| formula | space group | functional | result | experimental value |
|---|---|---|---|---|
| mercury selenide | #148 | r2SCAN | E_compound − E_competing phases 64 meV atom⁻¹; cohesive energy 1.69 eV atom⁻¹ | HgSe (F-43m): cohesive energy 80 kcal/mol |
| Hg₂LiCsBr₆ | #1 | r2SCAN+rVV10 | E_compound − E_competing phases 18 meV atom⁻¹ | - |
| KScV3O5 | Pm | r2SCAN+U | E_compound − E_competing phases 38 meV atom⁻¹ | - |
| Zn₄Au₃La₄Si₃ | #38 | r2SCAN | E_compound − E_competing phases 30 meV atom⁻¹; cohesive energy 3.99 eV atom⁻¹; total density of states (TDOS) at E_F 0.53 per eV per atom | - |
| tin thiohypodiphosphate | #1 | r2SCAN+rVV10 | E_compound − E_competing phases 14 meV atom⁻¹ | - |
| NbSbO₄F₂ | #24 | r2SCAN | E_compound − E_competing phases 20 meV atom⁻¹ | - |
| BiHgNa | #194 | r2SCAN | E_compound − E_competing phases 61 meV atom⁻¹ | - |
| WNpUB₆ | #55 | r2SCAN | E_compound − E_competing phases -6 meV atom⁻¹; total density of states (TDOS) at E_F 0.35 per eV per atom | - |
| FeCuOF₃ | #4 | r2SCAN+rVV10 | E_compound − E_competing phases 31 meV atom⁻¹ | - |
| Mn₅Na₆Te₈ | #5 | r2SCAN | E_compound − E_competing phases 24 meV atom⁻¹ | - |
| Cs₂BF₄Cl | #140 | r2SCAN | E_compound − E_competing phases 47 meV atom⁻¹ | - |
| NiHfBC | #129 | r2SCAN | E_compound − E_competing phases 32 meV atom⁻¹; total density of states (TDOS) at E_F 0.49 per eV per atom | - |